AlZn3 [R-3m, no. 166], (0001) biaxial strain, ε = -1.5%; r2SCAN-L; DOS near E_F (about ±0.2 eV): 0.301 states/eV per atom